Calculated properties

According to DFT (r2SCAN), Li3WRh4 (I4/mmm) has an imaginary part of the interband dielectric function at 0.5 eV of 55, an imaginary part of the interband dielectric function at 0.75 eV of 78, an imaginary part of the interband dielectric function at 1 eV of 49, an imaginary part of the interband dielectric function at 1.25 eV of 38, an imaginary part of the interband dielectric function at 1.5 eV of 34 and an imaginary part of the interband dielectric function at 2 eV of 31. According to r²SCAN+rVV10, SiCl4 (tetrachlorosilane) (P21/c) has a K/G of 1.53, a speed of sound (longitudinal) of 2.66 km/s, a vt of 1.57 km/s, a mean acoustic wave velocity of 1.74 km/s, a characteristic Debye temperature Θ of 172 K and a minimal lattice thermal conductivity (k_min) of 0.36 W/mK. At the DFT (r2SCAN) level, La2PdZn (P21/m) shows a real part of the dielectric function at 633 nm of -7.0 and an imaginary part of the dielectric function at 633 nm of 12. According to DFT (r2SCAN), Ta10W (C2/m) has a shear elastic modulus of 69.3 GPa, a Young's modulus (Y) of 187 GPa, a ν of 0.35, a theoretical density of 16.9 g/cm3, a K of 211 GPa and a Ranganathan–Ostoja-Starzewski anisotropy index of 0.06.